DFT results

Compound & Symmetry & Theory & Remark & Result \\
\hline
orthorhombic MgCd$_3$SeTe$_3$ & Amm2, no. 38 & r2SCAN+D4 & doubtful: it includes the strain energy of another functional's geometry & formation energy -0.71 eV/atom \\
orthorhombic Ba$_2$Bi$_2$Se$_7$ & Imma, no. 74 & MACE-MPA-0 (machine-learned potential) & - & lowest optical phonon at the zone centre (negative if imaginary) -105.4 cm⁻¹ \\